Simulation summary

| formula | symmetry | system | functional | ionization potential [eV] |
|---|---|---|---|---|
| rubidium lithium arsenide Rb2LiAs | No. 63 | (010) facet, 16.4 Å film | rMS-RPBEl | 2.25 |